[DFT-r2SCAN] layered hexagonal (held flat) Zn0.67Mg0.33O with Y on 8.33% of the cation sites and compensating vacancies on 4.17% of the cation sites, stress-free, one quasi-random Zn26Mg16Y4O48 cell (remark: not checked against measurements): cell length a = 3.495 angstrom, lattice constant c = 4.355 angstrom
[DD-RSH-CAM] ordered Sc0.125Al0.875N (space group No. 8), tungsten dopant on an aluminum site (W_{Al}), alloy with ordered site occupancy, 2a crystallographic site with 4 adjacent nitrogen atoms, 1.91 Å away on average: shortest W–N bond length, q = +3 = 1.84 angstrom, distance of the W atom from the lattice site, charge +3 = 0.05 angstrom, shortest W–N bond length, q = +2 = 1.90 angstrom, distance of the W atom from the lattice site, charge +2 = 0.17 angstrom, shortest W–N bond length, q = +1 = 1.94 angstrom, distance of the W atom from the lattice site, charge +1 = 0.29 angstrom
[DFT-r2SCAN] a-InGaZnO4 obtained at a quenching rate of 3 K ps⁻¹, O atom (bonded to 1 In, 1 Ga and 1 Zn; 2.69 Å from the defect) at interstitial H (charge -1; as H on metal; nearest metals Ga at 1.6 Å, Zn at 1.8 Å, Zn at 2.5 Å, Ga at 2.6 Å and Zn at 2.7 Å) (remark: not checked against measurements; a learned potential made the glass; usually not the lowest form at this charge; without the cell's charged background, about 0.2 eV higher per unit of positive charge; with the core hole its sign may differ): O 1s binding energy shift in the initial-state approximation, relative to the O mean in the pristine film = -0.67 eV, initial-state ΔBE(O 1s) vs. the same atom without the defect = -0.09 eV
[r2SCAN+rVV10] bare W(110), reaction HfI4 → HfI3* + I* at a full inhibitor layer of (dimethylamino)trimethylsilane (bound by SiMe3(NMe2) → SiC5H14N* + ½ H2; 2.0 per nm²), 1.48 nm² cell (remark: not checked against measurements; the inhibitors move aside, over an unknown barrier): ΔE_rxn (separated reactants → adsorbed products) = -2.08 eV